Simulation summary

Calculations on MgNb2Ni3 (P4/mmm) (-0.8% biaxial strain in the (001) plane) with r2SCAN+rVV10 yield a density of states N(E) averaged over approximately E_F ± 0.2 eV of 0.649 states/eV per atom.